Simulation summary

| Compound | Symmetry | Case | Functional | Remark | Result |
|---|---|---|---|---|---|
| fluorite-type calcium difluoride | Fm-3m, #225 | diffusion of interstitial Cu, doubly positive, unpaired electrons: 1 | r2SCAN | - | migration barrier in all three dimensions 2.04 eV |
| MgB9N | R-3m, #166 | Mg vacancy migration, ion charge: 2, path: the easiest | HSE06 on a learned potential's paths | - | migration energy barrier 1.12 eV |
| InP | - | Hf migration by the interstitial mechanism, zinc-blende, charge +2 | RPA+ on r²SCAN's orbitals | - | migration energy for three-dimensional diffusion 1.27 eV |
| rutile tin(IV) oxide | - | diffusion of interstitial P, triply positive | HSE06 | At the lowest form or the saddle a carrier is only weakly bound, and spreads over much of the supercell; this method missed its lab check | [0 0 1] migration barrier 1.85 eV |